Calculated properties

Task: estimate the RPA@PBEsol//r²SCAN+rVV10 result for the reaction H(surface) + HI(g) → I(surface) + H2(g) on Ge(111):H (one H per top Ge atom) after 2.4 nm⁻² of the H is displaced by I (surface area of 1.25 nm² per cell) (remark: r2SCAN+rVV10 missed its lab check on metals).
Answer: mean reaction energy between zero coverage and this coverage -1.06 eV

Q: What does RPBE//r²SCAN+rVV10 give for the reaction HF(g) → HF(surface, split or whole) on initially bare bixbyite In2O3(111), after adsorbing 6.8 HF per nm² (1.78 nm² cell) (remark: not checked against measurements; a rebuilt layer, which a real surface needn't reach)?
A: The mean reaction energy between zero coverage and this coverage is -0.87 eV and the incremental reaction energy, averaged from 5.1 per nm² up to this coverage is -0.86 eV.

Q: What does r²SCAN+rVV10 give for the reaction 1/2 F2(g) → F(surface) on iridium (111) surface, bare before adsorption, with 15.7 × 10¹⁴ F atoms/cm² adsorbed (surface area of 0.76 nm² per cell) (remark: this method missed its lab check)?
A: The mean reaction energy between zero coverage and this coverage is -2.62 eV and the incremental reaction energy, averaged from 11.8 per nm² up to this coverage is -2.63 eV.

Task: estimate the rev-vdW-DF2//r²SCAN+rVV10 result for the reaction 1/2 S2(g) → S(surface) on aluminum (110) surface, bare before adsorption, with 1.1 × 10¹⁴ S atoms/cm² adsorbed (surface area of 0.90 nm² per cell) (remark: r2SCAN+rVV10 missed its lab check).
Answer: mean reaction energy between zero coverage and this coverage -2.44 eV

Task: estimate the r²SCAN+rVV10 result for the reaction O(surface) + 2 HF(g) → 2 F(surface) + H2O(g) on F-substituted rutile TiO₂(110) (initially bare, 3.5 O/nm² replaced, 2 F per O) (surface area of 1.15 nm² per cell) (remark: not checked against measurements; sensitive to the slab's thickness).
Answer: mean reaction energy between zero coverage and this coverage -1.76 eV and incremental reaction energy, averaged from 2.6 per nm² up to this coverage -1.48 eV

Task: estimate the HSE06//r²SCAN+rVV10 result for the reaction O(surface) + F2(g) → 2 F(surface) + 1/2 O2(g) on fluorinated wurtzite ZnO(0001), with 5.6 bridging F per nm², after replacing 5.5 O per nm² by 2 F each (1.08 nm² cell) (remark: not checked against measurements; the polar slab has an unscreened field).
Answer: mean reaction energy between zero coverage and this coverage -4.74 eV

Q: What does RPBE//r²SCAN+rVV10 give for the reaction HI(g) → I(surface) + 1/2 H2(g) on copper (110) surface, bare before adsorption, with 5.6 × 10¹⁴ I atoms/cm² adsorbed (surface area of 0.72 nm² per cell) (remark: r2SCAN+rVV10 missed its lab check)?
A: The mean reaction energy between zero coverage and this coverage is -1.29 eV.

Q: What does RPBE//r²SCAN+rVV10 give for the reaction O(surface) + Cl2(g) → 2 Cl(surface) + 1/2 O2(g) on initially bare amorphous Al2O3, after replacing 2.7 O per nm² by 2 Cl each (1.11 nm² cell) (remark: not checked against measurements; a rebuilt layer, which a real surface needn't reach; one patch of a glass that a learned potential made)?
A: The mean reaction energy between zero coverage and this coverage is -0.50 eV.

Task: estimate the RPBE//r²SCAN+rVV10 result for the reaction Cl(g) → Cl(surface) on Si(111)-Cl surface with 5.2 nm⁻² of additional adsorbed Cl on top of one Cl per top Si atom (surface area of 1.15 nm² per cell) (remark: r2SCAN+rVV10 missed its lab check on metals; a rebuilt layer, which a real surface needn't reach).
Answer: mean reaction energy between zero coverage and this coverage -2.01 eV

Task: estimate the rev-vdW-DF2//r²SCAN+rVV10 result for the reaction N(surface) + 3/2 Cl2(g) → 3 Cl(surface) + 1/2 N2(g) on initially bare GaN(10-10), after replacing 3.0 N per nm² by 3 Cl each (surface area of 0.99 nm² per cell) (remark: not checked against measurements; a rebuilt layer, which a real surface needn't reach).
Answer: mean reaction energy between zero coverage and this coverage -5.23 eV

Task: estimate the r²SCAN+rVV10 result for the reaction Cl(g) → Cl(surface) on AlN(10-10) + 8.6 Cl/nm² (adsorbed on the bare surface) (surface area of 0.93 nm² per cell) (remark: not checked against measurements; a rebuilt layer, which a real surface needn't reach).
Answer: mean reaction energy between zero coverage and this coverage -2.98 eV

Task: estimate the RPA@PBEsol//r²SCAN+rVV10 result for the reaction HF(g) → HF(surface, split or whole) on β-Si₃N₄(0001) precovered with 6.0 F nm⁻² and 6.0 NH nm⁻², with a further 4.0 HF nm⁻² adsorbed (surface area of 1.50 nm² per cell) (remark: not checked against measurements; a rebuilt layer, which a real surface needn't reach).
Answer: mean reaction energy between zero coverage and this coverage -0.80 eV

Task: estimate the r²SCAN+rVV10 result for the reaction 1/2 Br2(g) → Br(surface) on initially bare NiAl(110), after adsorbing 4.3 Br per nm² (0.92 nm² cell) (remark: this method missed its lab check).
Answer: mean reaction energy between zero coverage and this coverage -1.96 eV and incremental reaction energy, averaged from 1.1 per nm² up to this coverage -1.97 eV

Task: estimate the HSE06//r²SCAN+rVV10 result for the reaction OH(surface) + 1/2 F2(g) → F(surface) + 1/2 O2(g) + 1/2 H2(g) on α-cristobalite SiO₂(101) featuring 4.9 non-geminal silanols per nm², after F-for-OH exchange of 2.5 per nm² (surface area of 1.63 nm² per cell) (remark: not checked against measurements).
Answer: mean reaction energy between zero coverage and this coverage -0.67 eV

Q: What does r²SCAN+rVV10 give for the reaction O(surface) + 2 HBr(g) → 2 Br(surface) + H2O(g) on Br-substituted m-ZrO₂(-111), initially bare, with 6.8 O per nm² removed and 2 Br added for each (surface area of 1.33 nm² per cell) (remark: not checked against measurements; a rebuilt layer, which a real surface needn't reach)?
A: The mean reaction energy between zero coverage and this coverage is -0.74 eV and the incremental reaction energy, averaged from 5.3 per nm² up to this coverage is 0.33 eV.

Q: What does rev-vdW-DF2//r²SCAN+rVV10 give for the reaction 1/2 H2(g) → H(surface) on InP(110) + 5.4 H/nm² (adsorbed on the bare surface) (surface area of 1.47 nm² per cell) (remark: r2SCAN+rVV10 missed its lab check on metals)?
A: The mean reaction energy between zero coverage and this coverage is -0.17 eV and the incremental reaction energy, averaged from 4.1 per nm² up to this coverage is -0.27 eV.

Task: estimate the HSE06//r²SCAN+rVV10 result for the reaction HCl(g) → HCl(surface, split or whole) on hydroxylated monoclinic HfO₂ (001) surface with 7.6 bridging OH/nm², after uptake of 7.6 HCl/nm² (surface area of 1.05 nm² per cell) (remark: not checked against measurements).
Answer: mean reaction energy between zero coverage and this coverage -0.71 eV and incremental reaction energy, averaged from 5.7 per nm² up to this coverage -0.17 eV

Task: estimate the RPBE//r²SCAN+rVV10 result for the reaction HF(g) → HF(surface, split or whole) on Si0.5Ge0.5(100)-(2×1), with one H on each dimer atom, after adsorbing 4.9 HF per nm² (1.23 nm² cell) (remark: r2SCAN+rVV10 missed its lab check on metals; a rebuilt layer, which a real surface needn't reach; one random arrangement of the alloy).
Answer: mean reaction energy between zero coverage and this coverage -0.88 eV and incremental reaction energy, averaged from 3.3 per nm² up to this coverage -0.98 eV

Q: What does HSE06//r²SCAN+rVV10 give for the reaction O(surface) + F2(g) → 2 F(surface) + 1/2 O2(g) on fluorinated MgO(111) with 13.1 bridging F atoms per nm², in which 3.3 O atoms per nm² are then each replaced by 2 F (surface area of 0.92 nm² per cell) (remark: not checked against measurements; a rebuilt layer, which a real surface needn't reach)?
A: The mean reaction energy between zero coverage and this coverage is -4.51 eV.

Q: What does rev-vdW-DF2//r²SCAN+rVV10 give for the reaction Cl(g) → Cl(surface) on TiN(100) + 1.4 Cl/nm² (adsorbed on the bare surface) (surface area of 0.71 nm² per cell) (remark: not checked against measurements)?
A: The mean reaction energy between zero coverage and this coverage is -3.92 eV.

Task: estimate the r²SCAN+rVV10 result for the reaction O(surface) + Cl2(g) → 2 Cl(surface) + 1/2 O2(g) on initially bare NiO(100), after replacing 5.8 O per nm² by 2 Cl each (1.38 nm² cell) (remark: not checked against measurements; a rebuilt layer, which a real surface needn't reach).
Answer: mean reaction energy between zero coverage and this coverage -0.95 eV

Q: What does rev-vdW-DF2//r²SCAN+rVV10 give for the reaction HF(g) → F(surface) + 1/2 H2(g) on originally adsorbate-free NiSi(010) (space group setting Pnma, shortest cell edge b) after an uptake of 3.5 F atoms/nm² (surface area of 1.13 nm² per cell) (remark: not checked against measurements; the starting surface has a lower form)?
A: The mean reaction energy between zero coverage and this coverage is -1.65 eV.

Q: What does r²SCAN+rVV10 give for the reaction S(g) → S(surface) on ruthenium (0001) surface, bare before adsorption, with 15.9 × 10¹⁴ S atoms/cm² adsorbed (surface area of 0.76 nm² per cell) (remark: this method missed its lab check; a rebuilt layer, which a real surface needn't reach)?
A: The mean reaction energy between zero coverage and this coverage is -4.50 eV.

Task: estimate the r²SCAN+rVV10 result for the reaction HCl(g) → HCl(surface, split or whole) on restructured bare (010) surface of β-Ga₂O₃ following adsorption of 5.1 molecules of HCl per square nanometer (surface area of 1.37 nm² per cell) (remark: not checked against measurements; a rebuilt layer, which a real surface needn't reach).
Answer: mean reaction energy between zero coverage and this coverage -2.25 eV and incremental reaction energy, averaged from 2.9 per nm² up to this coverage -1.98 eV

Task: estimate the r²SCAN+rVV10 result for the reaction Br(g) → Br(surface) on gold (100) surface, bare before adsorption, with 17.8 × 10¹⁴ Br atoms/cm² adsorbed (surface area of 1.34 nm² per cell) (remark: this method missed its lab check; a rebuilt layer, which a real surface needn't reach).
Answer: mean reaction energy between zero coverage and this coverage -1.90 eV

Q: What does RPBE//r²SCAN+rVV10 give for the reaction OH(surface) + HF(g) → F(surface) + H2O(g) on hydroxylated rutile SnO2(110), with 4.7 terminal OH and 4.7 bridging OH per nm², after replacing 7.0 OH per nm² by F (surface area of 1.29 nm² per cell) (remark: not checked against measurements; sensitive to the slab's thickness)?
A: The mean reaction energy between zero coverage and this coverage is -0.19 eV and the incremental reaction energy, averaged from 4.7 per nm² up to this coverage is 0.06 eV.